Calculated properties

## monoclinic HfO2 [#14], sulfur atom occupying an oxygen lattice site, O site in a shell of 3 Hf, mean radius 2.08 Å, charge states +6 and +5 with net moments of 0 μB and 1 μB respectively, the +6 state being metastable
HISS results
remark: it has rearranged away from the named sites; the same atoms are lower as another defect; one charge is never the lowest (negative U); an unsure charge correction; the host also self-traps holes; such values missed their lab check
vertical optical transition energy for hole ionization at q = +6: 4.51 eV